Computed values

When MnFe4Co2 [Fmm2, No. 42] is calculated with LDA, the average DOS within approximately ±0.4 eV of the Fermi level is 1.187 states/eV per atom, the spin polarization near the Fermi level is -11.57 % and the maximum spin magnetic moment on a single atom is 2.607 μ_B. We ran PBEsol on a neutral gallium monovacancy (VGa) in Sr3GaO [Pm-3m, No. 221] (40-atom cell) and found that its average DOS within approximately ±0.4 eV of the Fermi level is 0.588 states/eV per atom. We ran PBEsol on Mn3Cu4Ge2 [P-62m, No. 189] and found that its average DOS within approximately ±0.4 eV of the Fermi level is 0.591 states/eV per atom, its spin polarization near the Fermi level is -29.73 % and its maximum spin magnetic moment on a single atom is 2.984 μ_B. We ran r2SCAN+SOC on a boron-for-carbon substitution (BC) in LaCo3CuC [P6/mmm, No. 191] (1 in 6) and found that its average DOS within approximately ±0.4 eV of the Fermi level is 0.777 states/eV per atom. We ran WC on Co2ZrSi2 [I4/mmm, No. 139] and found that its average DOS within approximately ±0.4 eV of the Fermi level is 0.575 states/eV per atom. We ran HSE06 on an arsenic-for-sulfur substitution (AsS) in RbEuS2 [R-3m, No. 166] (1 in 14) (remark: doubtful: the run may have ended in a false, metastable or unconverged electronic or spin state) and found that its average DOS within approximately ±0.4 eV of the Fermi level is 0.172 states/eV per atom and its spin polarization near the Fermi level is 99.60 %. We ran r2SCAN+SOC on Te substituting for P (next to 2 P and 2 W) in WP4 [C2/c] (1 in 24) and found that its average DOS within approximately ±0.4 eV of the Fermi level is 0.194 states/eV per atom. We ran r2SCAN+D3(BJ) on Ca2Cu4ZnGe3 [P-4m2, No. 115] and found that its average DOS within approximately ±0.4 eV of the Fermi level is 0.368 states/eV per atom. We ran TM on WTiO4 [I-4m2, No. 119] (remark: doubtful: a reported test of magnetic order or of stability may not show what is said of it) and found that its average DOS within approximately ±0.4 eV of the Fermi level is 0.305 states/eV per atom. When Hf5Ga2Sb [Fmmm] is calculated with PBEsol, the average DOS within approximately ±0.4 eV of the Fermi level is 0.960 states/eV per atom. We ran BEEF-vdW on a neutral interstitial hydrogen atom (H_i) in TiNbMo6 [Amm2, No. 38] (32-atom cell) and found that its average DOS within approximately ±0.4 eV of the Fermi level is 0.610 states/eV per atom. We ran HSE06 on La2Pt4NiGa3 [P-4m2, No. 115] and found that its average DOS within approximately ±0.4 eV of the Fermi level is 0.432 states/eV per atom. When a neutral molybdenum monovacancy (VMo) (12-fold site) in ordered W0.5Mo0.5 [R3, No. 146] (32-atom cell) is calculated with r²SCAN, the average DOS within approximately ±0.4 eV of the Fermi level is 0.552 states/eV per atom. When neutral nickel on the gallium site (NiGa) in Sc4NiCu2Ga [R-3m, No. 166] (32-atom cell) is calculated with PBEsol, the average DOS within approximately ±0.4 eV of the Fermi level is 0.720 states/eV per atom. When a neutral arsenic monovacancy (VAs) (site 1 of 2) in In8N3As5 [I-4m2, No. 119] (32-atom cell) is calculated with r2SCAN+D3(BJ)-ATM, the average DOS within approximately ±0.4 eV of the Fermi level is 0.157 states/eV per atom. We ran r2SCAN+rVV10 on Nb4InGaB2 [P-6m2, No. 187] and found that its average DOS within approximately ±0.4 eV of the Fermi level is 0.307 states/eV per atom.